Within HSE06, the (010) surface of SnRh6Mg5 (Cmmm, no. 65) (6.6 Å film) is found to have a calculated energy band gap of 0.00 eV.
Within optB86b-vdW, Heusler Co2MnSi is found to have an average DOS within approximately ±0.4 eV of the Fermi level of 0.388 states/eV per atom, a spin polarization near the Fermi level of 61.67 % and a largest local spin magnetic moment μ_spin of 2.942 μB. Measurements on Co2MnSi (Fm-3m) find an ordered moment of 3.6 μB (L21, for Mn).
Within HSE06, a neutral Ti-on-Ta antisite in Ba3Ta2TiO9 (P-3m1) (45-atom cell) is found to have an average DOS within approximately ±0.4 eV of the Fermi level of 0.214 states/eV per atom.
Pd2Pt3Fe5 (P4/mmm, no. 123) was studied in PBEsol, where its polycrystalline shear wave velocity equals 2.790 km/s and its θD from elastic constants equals 391.0 K.
In6GaAlN8 (Pm) was studied in DD-PBE0, where its calculated widest gap in the density of states around EF equals 0.993 eV and its calculated highest occupied to lowest unoccupied eigenvalue gap equals 0.993 eV.
Within HSE06+D3(BJ), a neutral vanadium-on-molybdenum antisite defect (next to 6 S) in VMo3S6Se2 (Cm, no. 8) (24-atom cell) is found to have an average DOS within approximately ±0.4 eV of the Fermi level of 0.122 states/eV per atom, a spin polarization near the Fermi level of -49.34 %, a total spin moment ms of the cell of 2.939 μB and a largest local spin magnetic moment μ_spin of 1.075 μB.
Al3Ni2IrY3 (P-62m, no. 189) was studied in LDA (remark: doubtful: it includes the strain energy of another functional's geometry), where its E_f equals -0.70 eV per atom.
Within r2SCAN+D3(BJ), a V_La^0 center in PbLa2I2 (R-3m, no. 166) (35-atom cell) is found to have a calculated highest occupied to lowest unoccupied eigenvalue gap of 0.000 eV.
BaGe3Se4 (Pm, no. 6) was studied in HSE06, where its length of lattice vector a equals 4.565 Å, its lattice parameter b equals 4.020 Å and its unit-cell parameter c equals 11.61 Å.
Pd2CuIn3 (P4/mmm) was studied in PBEsol, where its volume equals 16.9 Å^3/atom.
The (010) surface of SnHfGe2O8 (Imm2, no. 44) (9.9 Å film) was studied in r2SCAN+D3(BJ), where its calculated min. direct gap equals 2.252 eV.
Within N12, a V_Ti^0 center in Ti4GeSi (P4/mcc, no. 124) (24-atom cell, from the pure elements) is found to have a formation energy of 4.24 eV.